Calculated properties

monoclinic CsCuInCl6 (space group C2, monoclinic) by r²SCAN+rVV10 shifted to the HSE06 gap -> refractive index at long wavelengths 1.68, electronic permittivity 2.84, refractive index at 589 nm 1.72, birefringence at long wavelengths 0.090, birefringence at 589 nm 0.110, Abbe number 27
orthorhombic CaYZn10 (space group Pmmm, orthorhombic) by DFT (r2SCAN) -> elastic constant (C11) 184 GPa, elastic constant (C12) 44.3 GPa, elastic constant (C13) 44.6 GPa, elastic constant (C22) 139 GPa, elastic constant (C23) 50.2 GPa, elastic constant (C33) 140 GPa
tetragonal AuZnIn4 (space group P4/mmm, tetragonal) by DFT (r2SCAN) -> colour CIELAB (L*) 93, colour CIELAB (a*) -2, colour CIELAB (b*) 3, colour CIELAB (C*) 4
Zr6Ru5Al7 (space group P63/mcm) by DFT (r2SCAN) -> unscreened plasma energy of free electrons 1.59 eV, least unscreened plasma energy over polarisations 1.50 eV, lowest plasmon 18.30 eV, plasmonic quality −ε1/ε2 at 633 nm 0.02, sunlight absorbed by an opaque piece 42 %, daylight through a 10 nm film 22 %